Calculations on CuPt-ordered In₀.₅Ga₀.₅P (R3m) with DD-RSH-CAM with spin-orbit coupling yield a calculated bandgap of 1.52 eV. Measurements on it find a band gap of 1.85 eV (CuPt-ordered, 298 K, ordered alloy, smallest gap observed).
Calculations on Mg₂PbI₆ (P3̄m1) with HSE06+D3 yield a calculated bandgap of 3.03 eV.
With r2SCAN meta-GGA, we obtain for Ga₂Ca (Imma) an incompressibility of 56 GPa.
Calculations on uranium(III) oxide (P4̄m2) with r2SCAN meta-GGA yield a calculated density of 11.98 g/cc and an E_coh of 7.02 eV atom⁻¹.